First-principles data

DFT-LDA predicts that the (11-20) surface of AuCuSn2 in P-3m1 (6.5 Å film) has a work function φ of 4.45 eV.
DFT (PBEsol) predicts that Ti$_{2}$Ga(10-10) in No. 194 (15.5 Å thick film) has a work function φ of 3.93 eV.
DFT (PBEsol) gives PdSb$_{2}$(001) in No. 205 (6.6 Å thick film) a work function φ of 4.57 eV.
DFT (PBE) gives the (100) surface of Rh3Co2Al5 in C2/m (18.0 Å film) a work function φ of 4.51 eV.